Mo substituted for Si at the (131) twin boundary in TiSi2 (C54 structure), solute density 1.37 per nm², axis labels chosen so that a < b < c by r²SCAN + Landauer transport (remark: this method missed its lab check on pure metals' clean boundaries; may not be converged) => specific resistance added to the clean boundary's -0.010 fΩ m², specific resistance 1.93 fΩ m², mean electron reflection probability 54.7 %, Landauer conductance per area 0.2826 ×10¹⁵ S/m²
silicon at a Σ7 (321)[-111] symmetrical tilt grain boundary in face-centered cubic copper, on Cu sites, solute coverage 4.18 atoms/nm² by r²SCAN + Landauer transport (remark: this method missed its lab check on pure metals' clean boundaries; may not be converged) => specific resistance added to the clean boundary's 0.186 fΩ m², specific resistance 0.342 fΩ m², mean electron reflection probability 28.1 %, Landauer conductance per area 0.8212 ×10¹⁵ S/m²
Cl at the Σ5 (001) twist grain boundary in fcc Ir, substituting for Ir, 2.71 solute atoms per nm² by PBEsol+SOC + Landauer transport (remark: the same calculation in r2SCAN missed its lab check on pure metals' clean boundaries; may not be converged) => specific resistance added to the clean boundary's 0.146 fΩ m², specific resistance 0.758 fΩ m², mean electron reflection probability 59.3 %, Landauer conductance per area 0.7824 ×10¹⁵ S/m²
O at the Σ3 (112)[1-10] symmetric tilt grain boundary (coherent twin) in bcc W, interstitial, 2.71 solute atoms per nm² by PBEsol+SOC + Landauer transport (remark: the same calculation in r2SCAN missed its lab check on pure metals' clean boundaries; may not be converged) => specific resistance added to the clean boundary's 0.18 fΩ m², specific resistance 1.37 fΩ m², mean electron reflection probability 51.8 %, Landauer conductance per area 0.3764 ×10¹⁵ S/m²
Ni substituting for Sc at the Σ5 (310)[001] symmetric tilt grain boundary in L12 Al3Sc, 0.95 solute atoms per nm² by LAK + Landauer transport (remark: the same calculation in r2SCAN missed its lab check on pure metals' clean boundaries; may not be converged) => specific resistance added to the clean boundary's 0.3 fΩ m², specific resistance 2.11 fΩ m², mean electron reflection probability 54.9 %, Landauer conductance per area 0.2605 ×10¹⁵ S/m²
Sc at the Σ9 (221)[1-10] symmetric tilt grain boundary in bcc Mo, substituting for Mo, 1.12 solute atoms per nm² by LAK + Landauer transport (remark: the same calculation in r2SCAN missed its lab check on pure metals' clean boundaries; may not be converged) => specific resistance added to the clean boundary's -0.041 fΩ m², specific resistance 0.903 fΩ m², mean electron reflection probability 51.0 %, Landauer conductance per area 0.5644 ×10¹⁵ S/m²
Ta_Cu substitutional defect at the θ-CuAl2 (211) twin interface, 2.71 solutes per nm² of boundary by LAK + Landauer transport (remark: the same calculation in r2SCAN missed its lab check on pure metals' clean boundaries; may include another fault beside the boundary; a lower, rearranged form isn't counted; the solute changed the boundary's structure; may not be converged) => specific resistance added to the clean boundary's 0.261 fΩ m², specific resistance 1.21 fΩ m², mean electron reflection probability 53.0 %, Landauer conductance per area 0.4383 ×10¹⁵ S/m²
Cl at the Σ7 (0001) twist grain boundary in hcp Ru, substituting for Ru, 2.26 solute atoms per nm² by PBEsol + Landauer transport (remark: the same calculation in r2SCAN missed its lab check on pure metals' clean boundaries; the solute changed the boundary's structure; may not be converged) => specific resistance added to the clean boundary's 0.030 fΩ m², specific resistance 0.655 fΩ m², mean electron reflection probability 52.4 %, Landauer conductance per area 0.7988 ×10¹⁵ S/m²
Si at the Σ5 (210)[001] symmetric tilt grain boundary in fcc Al, substituting for Al, 1.12 solute atoms per nm² by r²SCAN + Landauer transport (remark: this method missed its lab check on pure metals' clean boundaries; may not be converged) => specific resistance added to the clean boundary's 0 fΩ m², specific resistance 0.436 fΩ m², mean electron reflection probability 38.1 %, Landauer conductance per area 0.8740 ×10¹⁵ S/m²
tantalum at a Σ7 (321)[-111] symmetrical tilt grain boundary in face-centered cubic rhodium, on Rh sites, solute coverage 1.23 atoms/nm² by r²SCAN + Landauer transport (remark: this method missed its lab check on pure metals' clean boundaries; may not be converged) => specific resistance added to the clean boundary's 0.031 fΩ m², specific resistance 0.534 fΩ m², mean electron reflection probability 55.2 %, Landauer conductance per area 1.034 ×10¹⁵ S/m²
Ti_Al substitution at the Σ3 (111)[1-10] STGB in CsCl-type RuAl, 1.62 solutes per nm² of boundary by PBEsol + Landauer transport (remark: the same calculation in r2SCAN missed its lab check on pure metals' clean boundaries; the solute hardly binds there; the solute's site lies off the boundary plane; may not be converged) => specific resistance added to the clean boundary's -0.010 fΩ m², specific resistance 1.49 fΩ m², mean electron reflection probability 67.4 %, Landauer conductance per area 0.4518 ×10¹⁵ S/m²
Ta_Al substitution at the Σ3 (111)[1-10] STGB in CsCl-type NiAl, 1.76 solutes per nm² of boundary by LAK + Landauer transport (remark: the same calculation in r2SCAN missed its lab check on pure metals' clean boundaries; may not be converged) => specific resistance added to the clean boundary's 0.528 fΩ m², specific resistance 1.25 fΩ m², mean electron reflection probability 57.3 %, Landauer conductance per area 0.4604 ×10¹⁵ S/m²